{"formula": "Heusler Co2TiAl", "sg": "Fm-3m", "xc": "r²SCAN", "shear modulus [GPa]": 122, "Young's modulus [GPa]": 297, "Poisson ratio": 0.21, "density [g/cm³]": 6.49, "hydrostatic bulk modulus [GPa]": 173, "universal anisotropy index": 0.13}
{"formula": "Ba2ZnO3", "sg": "C2/c", "xc": "r²SCAN", "energy above hull [meV/atom]": 48, "cohesive energy [eV/atom]": 4.75, "density [g/cm³]": 5.84}